| Crystal | System | Functional | Remark | Result |
|---|---|---|---|---|
| WF6 on an a-SiO2 slab with surface densities of 2.1 trimethylsiloxy and 2.1 OH per nm² | coverage 0.69 per nm², intact | HSE06-D3//r2SCAN+rVV10 | not checked against measurements; distant slab atoms move, so it may depend on the cell's size; one small patch, and a learned potential made the glass; the surface is metastable, as it has a lower form | E_ads (negative for stable adsorption) -0.48 eV |
| InGaZnO4 (amorphous, quench rate = 3 K/ps) | O atom (neighbours Ga at 1.84 Å (which has 4 O), Ga at 1.97 Å (5 O), In at 2.15 Å (6 O)), defect-free, quenched sample 8 | HSE06 ΔSCF on r2SCAN geometries | not checked against measurements; a learned potential made the glass | O 1s core-level shift (CLS) from the mean O binding energy in the pristine film -0.48 eV |
| monoclinic HfO2 | tantalum interstitial, net spin 0 μB at charge +3 and 1 μB at charge +2 | r2SCAN | the spin is unsure; a lower electronic state was found; from an extrapolated curve; such barriers missed their lab check, and real ones can be far lower | ΔE_b for electron capture, q = +3 (classical, from potential energy curves along the configuration coordinate) 0.42 eV |